First-principles data

1. AlMo7 in P4/mmm, tetragonal: AM05 calculated energy gap 0.00 eV
2. TaZrC2 in Pmmn, orthorhombic: HSE06 calculated energy gap 0.00 eV
3. BeZn2SeTe2 in Imm2, orthorhombic: HSE06 calculated energy gap 2.46 eV
4. MgCd3SSe3 in R3m, -1% biaxial strain in the (0001) plane: rev-vdW-DF2 calculated energy gap 0.76 eV
5. BeZnS2 in Pmn21, orthorhombic: HSE06 calculated energy gap 3.91 eV
6. Hf2ZrAgN in P4/mmm, tetragonal: optB88-vdW calculated energy gap 0.00 eV
7. DyAu3Ga2 in P6/mmm: HSE06 calculated energy gap 0.00 eV
8. ordered MgS0.2Se0.2Te0.6 in R3m, rhombohedral, -1.6% uniaxial strain parallel to [0001]: MVS calculated energy gap 2.98 eV
9. ordered Hf0.5Zr0.5O2 in Cmmm, orthorhombic, (100) in-plane biaxial strain of +1.5%, no out-of-plane cell relaxation: r²SCAN-L calculated energy gap 3.69 eV
10. Z-phase TaCrN in P4/nmm, tetragonal, (001)-plane biaxial strain: -1.5%: rMGGAC calculated energy gap 0.00 eV
11. PdAgO2 in Pmna, orthorhombic: SCAN+rVV10 calculated energy gap 0.00 eV
12. In8NP7 in P-4m2, tetragonal: HSE12 calculated energy gap 0.95 eV
13. W3Te5Se in Cm, monoclinic, constrained to the W3Te5S lattice: rVV10 calculated energy gap 0.81 eV
14. Ca2CuO2Br in R-3m, rhombohedral, constrained to the Ca2CuO2Cl lattice: TPSS calculated energy gap 2.83 eV
15. Fr2HfF6 in P-3m1: HSE06 calculated energy gap 8.96 eV
16. ordered Bi2PSe1.5S0.5 in Cm, monoclinic: LDA (remark: doubtful: the gap is so narrow that the bands may be crossed or inverted) calculated energy gap 0.03 eV
17. BaMgS2O8 in R-3, rhombohedral, (10-10)-plane biaxial strain: -1.2%: HSE12 calculated energy gap 8.81 eV
18. delafossite CuInO2 in R-3m, -1.5% uniaxial strain along [11-20]: HISS calculated energy gap 2.68 eV
19. PtAu2Zn in Cmm2, orthorhombic: HSE06 calculated energy gap 0.00 eV
20. NiSnO3 in R-3, rhombohedral, -2.25% uniaxial strain parallel to [11-20]: PBEsol+DMFT calculated energy gap 3.25 eV
21. SrCa2Ag in P4mm: HSE06 calculated energy gap 0.00 eV
22. LaAgZn2 in R3m, rhombohedral: PBEsol calculated energy gap 0.00 eV
23. CuRh3Al4 in Pmmm: HSE06 calculated energy gap 0.00 eV
24. zinc-blende CdSe in F-43m, +1% biaxial strain in the (110) plane: HSE06 calculated energy gap 1.42 eV [observed: unstrained CdSe (zincblende, F-43m): band gap 1.7 eV (300 K)]